Calculations on the (11-20) surface of ZrWN2 (P-6m2) (7.3 Å film) with BLYP (remark: doubtful: it includes the strain energy of another functional's geometry) yield a surface formation energy of 0.52 J/m².

With PET-MAD-S 1.6 (machine-learned potential), we obtain for the Hf3C2N(0 0 1) surface (I4/mmm) (6.9 Å thick layer) a surface formation energy of 2.02 J/m².

Calculations on the (0001) surface of beta-Ge3N4 (P63/m) (4.6 Å film) with PBE+D3 yield a surface formation energy of 2.18 J/m².

With GGA-PBE, we obtain for the Ni2AsBi(11-20) surface (P-6m2) (3.8 Å thick layer) (remark: doubtful: it includes the strain energy of another functional's geometry) a surface formation energy of 0.42 J/m².

Calculations on the (001) surface of AgReO4 (I41/a) (11.6 Å film) with GGA-PBE yield a surface formation energy of 0.16 J/m².

With rSCAN, we obtain for the AuIn4(1 0 0) surface (C2/m) (12.1 Å thick layer) (remark: doubtful: it includes the strain energy of another functional's geometry) a surface formation energy of 0.42 J/m².

With r²SCAN, we obtain for the (11-20) surface of CsRbF2 (R-3m) (8.4 Å film) (remark: doubtful: it includes the strain energy of another functional's geometry) a surface formation energy of 0.32 J/m².

Calculations on the WC-type CrC(11-20) surface (P-6m2) (6.7 Å thick layer) with MACE-MPA-0 (machine-learned potential) yield a surface formation energy of 2.88 J/m².

Calculations on the B20 MnSi(0 0 1) surface (4.5 Å thick layer) with PET-OMat-S (machine-learned potential) yield a surface formation energy of 2.02 J/m².

With LDA, we obtain for the CoNiGeSi(0 1 0) surface (Pmc2_1) (17.5 Å thick layer) (remark: doubtful: it includes the strain energy of another functional's geometry) a surface formation energy of 2.33 J/m².

Calculations on the BeMgO2(11-20) surface (P3m1) (9.1 Å thick layer) with MACE-MPA-0+D3(BJ) (machine-learned potential) yield a surface formation energy of 0.86 J/m².

Calculations on the ordered Ta0.5Nb0.5N(1 0 0) surface (Imm2) (7.3 Å thick layer) with MACE-MPA-0 (machine-learned potential) yield a surface formation energy of 2.57 J/m².

Calculations on the marcasite-type FeSe2(1 0 0) surface (Pnnm) (9.4 Å thick layer) with GGA-PBE (remark: doubtful: it includes the strain energy of another functional's geometry) yield a surface formation energy of 1.73 J/m².

With optB88-vdW, we obtain for the orthorhombic BaH2(0 1 0) surface (8.2 Å thick layer) (remark: doubtful: it includes the strain energy of another functional's geometry) a surface formation energy of 0.64 J/m².

Calculations on the thortveitite-type Cd2As2O7(1 1 0) surface (C2/m) (5.6 Å thick layer) with GGA-PBE yield a surface formation energy of 0.46 J/m².

Calculations on the TiNbRu4Al2(11-20) surface (R-3m) (6.4 Å thick layer) with r²SCAN (remark: doubtful: it includes the strain energy of another functional's geometry) yield a surface formation energy of 2.68 J/m².

With GGA-PBEsol, we obtain for the SiO2(0 1 0) surface (Cc) (4.4 Å thick layer) (remark: doubtful: it includes the strain energy of another functional's geometry) a surface formation energy of 0.54 J/m². In the lab, SiO2 (phase not stated) shows a mean surface energy of 0.287 J/m².

With WC, we obtain for the Na3As-type Na3Sb(0001) surface (4.7 Å thick layer) (remark: doubtful: it includes the strain energy of another functional's geometry) a surface formation energy of 0.29 J/m².

Calculations on the ordered Hf0.5Ti0.5N(0 0 1) surface (Pmmn) (15.8 Å thick layer) with MACE-MPA-0 (machine-learned potential) yield a surface formation energy of 2.27 J/m².

With EAM (force field), we obtain for the PdAu(11-20) surface (R-3m) (8.4 Å thick layer) a surface formation energy of 1.43 J/m².

With GGA-PBEsol, we obtain for the (001) surface of CoNiB2 (P21/m) (16.0 Å film) a surface formation energy of 2.59 J/m².

Calculations on the Bi2O2Se(1 0 1) surface (I4/mmm) (11.1 Å thick layer) with PBEsol+D3 (remark: doubtful: it includes the strain energy of another functional's geometry) yield a surface formation energy of 0.94 J/m².

With RPBE, we obtain for the (11-20) surface of Ca2NI (R-3m) (7.5 Å film) (remark: doubtful: it includes the strain energy of another functional's geometry) a surface formation energy of 0.34 J/m².

Calculations on the CuO(10-10) surface (P6_3mc) (5.3 Å thick layer) with MACE-MPA-0 (machine-learned potential) yield a surface formation energy of 0.41 J/m².